Computed values

ScSrBa2 [No. 99]; OFR2; ΔHf: 0.2 eV atom⁻¹
HgMgO2 [No. 166]; PBEsol+D3(BJ); ΔHf: -1.6 eV atom⁻¹
ZnNi2Au [No. 119]; r2SCAN+rVV10; ΔHf: -0.1 eV atom⁻¹
half-Heusler ZrPdGe [F-43m]; SevenNet-0+D3(BJ) (machine-learned potential); ΔHf: -0.8 eV atom⁻¹